Simulation summary

| Formula | Symmetry | Theory | Spin polarisation of the current, negative for the minority spin [%] | Lowest plasma frequency of any direction [eV] | Highest plasma frequency of any direction [eV] | Resistivity times mean free path [10⁻¹⁶ Ω m²] | Resistivity times mean free path, along the best axis [10⁻¹⁶ Ω m²] | Resistivity times mean free path, along the worst axis [10⁻¹⁶ Ω m²] |
|---|---|---|---|---|---|---|---|---|
| CdNi2Ca2 | Immm, #71 | r²SCAN | 0.00 | 4.08 | 4.69 | 13.9 | 12.6 | 17.9 |